crystal  space group  system  theory  result
LiNdTiO₄  P4/nmm  -  r2SCAN meta-GGA  ⟨V_Bader⟩(Li) 3.1 Å3; ⟨V_Bader⟩(Nd) 15.8 Å3; ⟨V_Bader⟩(Ti) 7.1 Å3; ⟨V_Bader⟩(O) 14.4 Å3
Hf3Pd  P4/mmm  -  r2SCAN meta-GGA  B0 129 GPa
Sr₂Rh₂Cu₃  C2/m  -  r2SCAN meta-GGA  free-carrier plasma energy without interband screening 3.35 eV; minimum unscreened plasma energy over polarizations 2.69 eV; energy of the lowest-lying plasmon 7.06 eV; plasmonic quality factor −ε1/ε2 at 633 nm 0.29; solar absorptivity of the opaque material 44 %; daylight transmittance of a 10 nm film 34 %
CuAuO₂  P6₃/mmc  -  r2SCAN meta-GGA  formation enthalpy -0.49 eV per atom
Mn₃CrO₆  R-3  -  HSE06 hybrid DFT  calculated Eg^dir 2.10 eV
CaAg2Ge  Cmc21  -  r2SCAN meta-GGA  worst-axis resistivity scaling figure of merit ρ0 × λ 27.2 ×10⁻¹⁶ Ω m²
Sr₂Pt₃AgGe₄  P-4m2  -  r2SCAN meta-GGA  unscreened plasma frequency 4.48 eV; rms electron group velocity at EF 5.98 ×10⁵ m/s; ρλ 15.3 ×10⁻¹⁶ Ω m²; smallest principal plasma frequency 2.75 eV; largest principal plasma frequency 5.14 eV; resistivity scaling figure of merit ρλ for the best axis 11.7 ×10⁻¹⁶ Ω m²
Mg3Ag2Au  P4/mmm  -  r2SCAN meta-GGA  formation enthalpy -0.35 eV per atom
Zr2SnN  P63/mmc  -  r2SCAN meta-GGA  B0 148 GPa
Ca2GaSn2  P4/mbm  -  r2SCAN meta-GGA  electric field gradient Vzz at Ca 1.50 ×10²¹ V/m²; Ca-site field-gradient asymmetry parameter 0.54; Ca quadrupolar coupling constant CQ (absolute value) 1.48 MHz; highest-frequency Ca NQR line 0.308 MHz; electric field gradient Vzz at Ga -0.98 ×10²¹ V/m²; Ga-site field-gradient asymmetry parameter 0.00
SrPt6B4  P-3m1  -  r2SCAN meta-GGA  CIELAB lightness 73; a* 1; CIE b* 10; CIELAB chroma C* 10
Ca₂ZnRhO₆  C2/m  -  r2SCAN meta-GGA  C44 44.8 GPa; C55 57.7 GPa; C66 28.4 GPa; C15 -16.4 GPa; C25 -7.9 GPa; C35 -22.8 GPa
Ca2Y3Pt4  P21/c  -  r2SCAN meta-GGA  electric field gradient Vzz at Ca 0.95 ×10²¹ V/m²; Ca-site field-gradient asymmetry parameter 0.65; Ca quadrupolar coupling constant CQ (absolute value) 0.939 MHz; highest-frequency Ca NQR line 0.192 MHz
C₁₄H₈CuN₆O₂  P-1  -  r²SCAN+rVV10  site-projected magnetic moment of Cu 0.55 μ_B; site-projected magnetic moment of O 0.04 μ_B
MgTi₃Se₆  P2₁/m  -  r²SCAN+rVV10  magnetisation μ0M 0.11 T; spin polarization at EF 67 %
Y₅Sb₄Te  Immm  -  r²SCAN+rVV10  reflectivity for light of wavelength 450 nm 37 %; reflectivity for light of wavelength 550 nm 39 %; reflectivity for light of wavelength 633 nm 37 %; reflectivity for light of wavelength 650 nm 37 %
CrTi₆S₁₂  C2/m  -  r2SCAN meta-GGA  ⟨V_Bader⟩(Cr) 10.2 Å3; ⟨V_Bader⟩(Ti) 8.9 Å3; ⟨V_Bader⟩(S) 24.1 Å3
NaIrIO₆  P312  -  r2SCAN meta-GGA  electron mass m* in the basal (ab) plane 4.9 mₑ
SrMg₆Ag₆  Immm  -  r2SCAN meta-GGA  ⟨V_Bader⟩(Sr) 20.5 Å3; ⟨V_Bader⟩(Mg) 10.1 Å3; ⟨V_Bader⟩(Ag) 31.1 Å3
uranium nitride bromide  P4/nmm  -  HSE06 hybrid DFT  calculated energy band gap 1.80 eV
Zr₆In₅Sn  Immm  119Sn Mössbauer spectrum  r2SCAN meta-GGA  Sn IS vs. CaSnO₃ or SnO₂ 1.71 mm/s; quadrupole splitting ΔEQ of Sn 1.38 mm/s; electric field gradient Vzz at Sn -16.6 ×10²¹ V/m²; Sn-site field-gradient asymmetry parameter 0.10
CsSrDyCl₆  P312  -  r²SCAN+rVV10  electron mass m* in the basal (ab) plane 3.9 mₑ; electron m* (∥ c) 5.6 mₑ
BaSr2MgO  P4/mmm  -  r²SCAN+rVV10  volume 31.1 A^3/atom
Ba₂HoCu₃O₆  P4/mmm  -  r2SCAN meta-GGA  average electron effective mass 0.99 mₑ